DFT results

1. amorphous InGaZnO4 of low density (4.75 g/cm³), O atom (bonded to 1 In and 2 Ga; 3.93 Å from the defect) at interstitial H (charge -1; as a hydroxyl; nearest metals Ga at 2.4 Å, In at 2.5 Å, Zn at 2.7 Å, In at 2.9 Å and In at 3.0 Å): r2SCAN (remark: such values missed their lab check; a learned potential made the glass; metals trap two of the electrons, and in HSE06 such forms are almost never as stable as charge +1) quadrupole coupling C_Q of ¹⁷O 5.40 MHz, field-gradient asymmetry η 0.25